Formula & Space group & Case & Method & Remark & Result \\
\hline
PdIn & Pm-3m, #221 & (111) plane strained biaxially by +2%, remaining dimensions unchanged & PET-MAD-S 1.6 (machine-learned potential) & - & wavenumber of the lowest-lying optical phonon at the Brillouin zone centre (negative if imaginary) 112.2 cm⁻¹ \\
SrCu2S2 & I4/mmm & - & PBEsol & - & heat of formation -1.0 eV per atom \\
Cu4AlGaS6 & Cm, #8 & - & MS-B86bl & - & electronic DOS in a window of about ±0.4 eV centered on the Fermi energy 0.519 states/eV per atom \\
Zr2IrCo3 & R-3m, #166 & - & HISS & - & electronic DOS in a window of about ±0.2 eV centered on the Fermi energy 0.642 states/eV per atom \\
Ta3NbV2C6 & P4mm, #99 & - & r²SCAN & - & heat of formation -0.6 eV per atom \\
ZrRh5 & P2/m & - & LDA & - & electronic DOS in a window of about ±0.4 eV centered on the Fermi energy 1.124 states/eV per atom \\
AlB2-type zirconium boride & - & - & HSE06 & - & electronic DOS in a window of about ±0.4 eV centered on the Fermi energy 0.094 states/eV per atom \\
IrSi2 & Pnnm, #58 & - & GAM & - & electronic DOS in a window of about ±0.4 eV centered on the Fermi energy 0.296 states/eV per atom \\
Fe2O5 & C2/m, #12 & - & r²SCAN & not the ground state; doubtful; without LO-TO splitting & maximum zone-center phonon frequency (no LO-TO splitting) 724 cm⁻¹ \\
Zr2AgAuZn2 & P-6m2 & - & PBEsol & - & mean atomic volume 17 Å3/atom \\
Hf2Co3Al & R-3m, #166 & - & RPA@r2SCAN & - & heat of formation -0.4 eV per atom \\
Sr3Ga2SnSi & Imm2, #44 & under +2.25% shear between [001] and [100] & PET-OMAD-S (machine-learned potential) & without LO-TO splitting & maximum zone-center phonon frequency (no LO-TO splitting) 276 cm⁻¹ \\